DFT results

Q: What does r2SCAN meta-GGA give for a Ga atom (bonded to 4 O at 1.82 to 1.88 Å) (the lower in coupling of 2 such) in amorphous phase of In-Ga-Zn-O with 2:2:1 cation stoichiometry (non-defective cell, melt-quench realization 8) (remark: such values missed their lab check; a learned potential made the glass)?
A: The quadrupole coupling C_Q of ⁷¹Ga is 14.2 MHz and the field-gradient asymmetry η is 0.34.

Task: estimate the HSE06 on r2SCAN geometries result for a Ga atom (bonded to 5 O; 3.88 Å from the defect) at an O vacancy (charge +2; the missing O was bonded to 3 Ga; nearest metals Ga at 2.2 Å, Ga at 2.4 Å, Ga at 2.7 Å, Ga at 3.4 Å and Ga at 3.5 Å) in amorphous Ga2O3 (remark: such values missed their lab check; a learned potential made the glass).
Answer: quadrupole coupling C_Q of ⁷¹Ga 10.6 MHz

Task: estimate the LAK on r2SCAN geometries result for a Ga atom (bonded to 5 O at 1.89 to 2.16 Å) in amorphous Ga-Zn oxide (Ga:Zn = 5:1) (defect-free, quenched sample 2) (remark: such values missed their lab check; a learned potential made the glass).
Answer: quadrupole coupling C_Q of ⁷¹Ga -11.6 MHz

Q: What does HSE06 on r2SCAN geometries give for a Ga atom (bonded to 4 O; 2.60 Å from the defect) at interstitial H (charge -1; as a hydroxyl; nearest metals In at 2.6 Å, Ga at 2.6 Å, Ga at 3.1 Å, In at 3.3 Å and Ga at 3.4 Å) in InGaZnO4 (amorphous, low density, 5.53 g/cm³) (remark: such values missed their lab check; a learned potential made the glass; metals trap two of the electrons, and in HSE06 such forms are almost never as stable as charge +1)?
A: The quadrupole coupling C_Q of ⁷¹Ga is -22.1 MHz.

Task: estimate the HSE06 on r2SCAN geometries result for a Ga atom (bonded to 5 O; 3.72 Å from the defect) at interstitial H (charge -1; as a hydroxyl; nearest metals Ga at 2.4 Å, Ga at 2.7 Å, In at 2.7 Å, Ga at 2.9 Å and Ga at 3.6 Å) in amorphous In-Ga oxide (In:Ga = 1:5) (remark: such values missed their lab check; a learned potential made the glass; metals trap two of the electrons, and in HSE06 such forms are almost never as stable as charge +1; includes a lasting rearrangement of the glass).
Answer: quadrupole coupling C_Q of ⁷¹Ga 21.1 MHz

Q: What does LAK on r2SCAN geometries give for a Ga atom (bonded to 4 O; 3.66 Å from the defect) at interstitial H (charge +1; as a hydroxyl; nearest metals Zn at 2.3 Å, In at 2.6 Å, In at 2.7 Å, In at 2.7 Å and Zn at 3.0 Å) in amorphous phase of In-Ga-Zn-O with 5:1:3 cation stoichiometry (remark: such values missed their lab check; a learned potential made the glass)?
A: The quadrupole coupling C_Q of ⁷¹Ga is 21.7 MHz.

Q: What does r2SCAN meta-GGA give for a Ga atom (bonded to 5 O; to 4 O without the defect; 3.42 Å from the defect) at an O vacancy (charge 0; the missing O was bonded to 2 In, 1 Ga and 1 Zn; nearest metals In at 1.5 Å, In at 1.7 Å, Ga at 2.3 Å, Zn at 2.9 Å and Ga at 3.4 Å) in amorphous phase of In-Ga-Zn-O with 3:1:2 cation stoichiometry (remark: such values missed their lab check; a learned potential made the glass; includes a lasting rearrangement of the glass)?
A: The quadrupole coupling C_Q of ⁷¹Ga is 17.6 MHz and the field-gradient asymmetry η is 0.37.

Q: What does HSE06 on r2SCAN geometries give for a Ga atom (bonded to 5 O at 1.91 to 1.99 Å) in amorphous phase of In-Ga-Zn-O with 2:1:2 cation stoichiometry (non-defective cell, melt-quench realization 1) (remark: such values missed their lab check; a learned potential made the glass)?
A: The quadrupole coupling C_Q of ⁷¹Ga is 10.5 MHz.

Task: estimate the r2SCAN with semicore states result for a Ga atom (bonded to 6 O at 1.92 to 2.27 Å) in amorphous phase of In-Ga-Zn-O with 10:1:1 cation stoichiometry (non-defective cell, melt-quench realization 3) (remark: such values missed their lab check; a learned potential made the glass).
Answer: quadrupole coupling C_Q of ⁷¹Ga 20.2 MHz

Task: estimate the r2SCAN meta-GGA result for a Ga atom (bonded to 4 O; 3.74 Å from the defect) at an O vacancy (charge +2; the missing O was bonded to 1 Ga and 2 Zn; nearest metals Ga at 1.8 Å, Zn at 2.6 Å, Zn at 3.0 Å, Zn at 3.3 Å and Zn at 3.5 Å) in amorphous phase of In-Ga-Zn-O with 1:3:6 cation stoichiometry (remark: such values missed their lab check; a learned potential made the glass; includes a lasting rearrangement of the glass; the sign means little, as η is near 1).
Answer: quadrupole coupling C_Q of ⁷¹Ga 13.9 MHz and field-gradient asymmetry η 0.95

Task: estimate the LAK on r2SCAN geometries result for a Ga atom (bonded to 4 O; 3.94 Å from the defect) at an O vacancy holding one H (charge -1; as H on metal; the missing O was bonded to 1 In and 3 Ga; nearest metals Ga at 1.8 Å, Ga at 2.2 Å, In at 2.2 Å, Ga at 2.4 Å and Ga at 3.0 Å) in amorphous In-Ga-Zn oxide (In:Ga:Zn = 1:3:2) (remark: such values missed their lab check; a learned potential made the glass; metals trap two of the electrons, and in HSE06 such forms are almost never as stable as charge +1; includes a lasting rearrangement of the glass).
Answer: quadrupole coupling C_Q of ⁷¹Ga -17.1 MHz

Q: What does HSE06 on r2SCAN geometries give for a Ga atom (bonded to 4 O; 3.40 Å from the defect) at interstitial H (charge +1; as a hydroxyl; nearest metals Ga at 2.6 Å, In at 2.6 Å, In at 2.6 Å, In at 3.0 Å and Zn at 3.2 Å) in amorphous phase of In-Ga-Zn-O with 3:1:1 cation stoichiometry (remark: such values missed their lab check; a learned potential made the glass)?
A: The quadrupole coupling C_Q of ⁷¹Ga is 26.3 MHz.

Task: estimate the HSE06 on r2SCAN geometries result for a Ga atom (bonded to 5 O; to 4 O without the defect; 2.67 Å from the defect) at interstitial H (charge +1; as a hydroxyl; nearest metals Zn at 2.2 Å, Zn at 2.4 Å, Zn at 2.5 Å, Ga at 2.7 Å and Zn at 2.9 Å) in a-Ga-Zn-O (cation ratio Ga:Zn = 2:1) (remark: such values missed their lab check; a learned potential made the glass).
Answer: quadrupole coupling C_Q of ⁷¹Ga 14.8 MHz

Q: What does HSE06 on r2SCAN geometries give for a Ga atom (bonded to 5 O; 3.31 Å from the defect) at an O vacancy (charge 0; the missing O was bonded to 3 In and 1 Ga; nearest metals In at 1.7 Å, In at 2.0 Å, Ga at 2.2 Å, In at 2.7 Å and Ga at 3.3 Å) in a-In-Ga-O (cation ratio In:Ga = 2:1) (remark: such values missed their lab check; a learned potential made the glass; includes a lasting rearrangement of the glass; the sign means little, as η is near 1)?
A: The quadrupole coupling C_Q of ⁷¹Ga is 15.9 MHz.

Q: What does r2SCAN with semicore states give for a Ga atom (bonded to 5 O at 1.86 to 2.14 Å) in amorphous phase of In-Ga-Zn-O with 1:2:1 cation stoichiometry (non-defective cell, melt-quench realization 2) (remark: such values missed their lab check; a learned potential made the glass)?
A: The quadrupole coupling C_Q of ⁷¹Ga is 13.0 MHz.

Task: estimate the r2SCAN meta-GGA result for a Ga atom (bonded to 5 O; 3.90 Å from the defect) at an O vacancy (charge 0; the missing O was bonded to 1 In and 2 Ga; nearest metals Ga at 1.3 Å, Ga at 1.7 Å, In at 2.5 Å, Ga at 3.1 Å and Ga at 3.4 Å) in amorphous phase of In-Ga-Zn-O with 1:4:1 cation stoichiometry (remark: such values missed their lab check; a learned potential made the glass).
Answer: quadrupole coupling C_Q of ⁷¹Ga 7.9 MHz and field-gradient asymmetry η 0.89

Task: estimate the r2SCAN with semicore states result for a Ga atom (bonded to 6 O at 1.90 to 2.11 Å) in amorphous phase of In-Ga-Zn-O with 4:1:1 cation stoichiometry (non-defective cell, melt-quench realization 3) (remark: such values missed their lab check; a learned potential made the glass).
Answer: quadrupole coupling C_Q of ⁷¹Ga -8.3 MHz

Q: What does r2SCAN meta-GGA give for a Ga atom (bonded to 6 O; 3.71 Å from the defect) at an O vacancy (charge 0; the missing O was bonded to 1 In, 1 Ga and 2 Zn; nearest metals Zn at 1.6 Å, Zn at 1.7 Å, In at 2.1 Å, Ga at 2.9 Å and Ga at 3.7 Å) in amorphous phase of In-Ga-Zn-O with 1:1:2 cation stoichiometry (remark: such values missed their lab check; a learned potential made the glass; includes a lasting rearrangement of the glass; the sign means little, as η is near 1)?
A: The quadrupole coupling C_Q of ⁷¹Ga is -13.6 MHz and the field-gradient asymmetry η is 0.97.

Task: estimate the LAK on r2SCAN geometries result for a Ga atom (neighbours O at 1.81, 1.85 and 1.91 Å; H at 1.60 Å; nearest metal Ga at 2.89 Å; 1.6 Å from the defect) at an O vacancy holding one H (charge +1; as H on metal; the missing O was bonded to 1 In and 2 Ga; nearest metals Ga at 1.8 Å, In at 2.0 Å, Ga at 2.7 Å, Ga at 3.0 Å and In at 3.2 Å) in amorphous In-Ga oxide (In:Ga = 1:1) (remark: such values missed their lab check; a learned potential made the glass).
Answer: quadrupole coupling C_Q of ⁷¹Ga -17.1 MHz and field-gradient asymmetry η 0.50

Task: estimate the r2SCAN meta-GGA result for a Ga atom (bonded to 4 O; 3.86 Å from the defect) at interstitial H (charge -1; as a hydroxyl; nearest metals Ga at 2.4 Å, Zn at 2.6 Å, Ga at 2.6 Å, Ga at 2.6 Å and In at 2.9 Å) in amorphous phase of In-Ga-Zn-O with 2:1:1 cation stoichiometry (remark: such values missed their lab check; a learned potential made the glass; the structure isn't a minimum in HSE06; metals trap two of the electrons, and in HSE06 such forms are almost never as stable as charge +1; includes a lasting rearrangement of the glass; the sign means little, as η is near 1).
Answer: quadrupole coupling C_Q of ⁷¹Ga 20.6 MHz and field-gradient asymmetry η 0.95

Q: What does HSE06 on r2SCAN geometries give for a Ga atom (bonded to 4 O at 1.82 to 1.89 Å) in amorphous In-Ga oxide (In:Ga = 3:1) (defect-free, quenched sample 2) (remark: such values missed their lab check; a learned potential made the glass)?
A: The quadrupole coupling C_Q of ⁷¹Ga is 15.9 MHz.

Q: What does HSE06 on r2SCAN geometries give for a Ga atom (bonded to 4 O; 3.03 Å from the defect) at interstitial H (charge +1; as a hydroxyl; nearest metals Ga at 2.6 Å, In at 2.6 Å, Ga at 2.7 Å, In at 2.8 Å and In at 3.0 Å) in amorphous phase of In-Ga-Zn-O with 2:3:1 cation stoichiometry (remark: such values missed their lab check; a learned potential made the glass)?
A: The quadrupole coupling C_Q of ⁷¹Ga is 12.7 MHz.

Q: What does LAK on r2SCAN geometries give for a Ga atom (bonded to 4 O; 3.52 Å from the defect) at interstitial H (charge +1; as a hydroxyl; nearest metals Zn at 2.3 Å, Zn at 2.4 Å, Zn at 2.5 Å, Zn at 2.8 Å and Zn at 3.2 Å) in a-Ga-Zn-O (cation ratio Ga:Zn = 1:1) (remark: such values missed their lab check; a learned potential made the glass)?
A: The quadrupole coupling C_Q of ⁷¹Ga is 13.0 MHz.